r2SCAN meta-GGA predicts that the (120) Cu8Ga7AlO16 surface (P1) has a surface energy of 1.07 J/m².
r2SCAN meta-GGA gives the (112) surface of LaMn2PN (Cmcm) a surface energy of 1.13 J/m².
r2SCAN meta-GGA gives the (331) AuBe5-type ZrNi5 surface a surface energy of 2.50 J/m².
r²SCAN+rVV10 predicts that the (001) scheelite-type SrMoO4 surface has a surface energy of 0.67 J/m².
r2SCAN meta-GGA predicts that the (100) ZrP2O7 surface (Pa-3) has a surface energy of 0.80 J/m².
r2SCAN meta-GGA predicts that the (211) sodalite-type Ca4Al6O12S surface (I-43m) has a surface energy of 1.43 J/m².
r²SCAN+rVV10 predicts that the (10-17) Sc8CN3 surface (R-3m) has a surface energy of 2.16 J/m².
r²SCAN+rVV10 gives the (001) surface of PbTe2 (I4/mcm) a surface energy of 0.40 J/m².